{"compound": "MgRuCuSn", "space_group": "F-43m", "method": "PET-OMat-S (machine-learned potential)", "compression modulus [GPa]": 118}
{"compound": "Ga2Te3", "space_group": "Cc", "method": "DFT-r2SCAN", "compression modulus [GPa]": 26}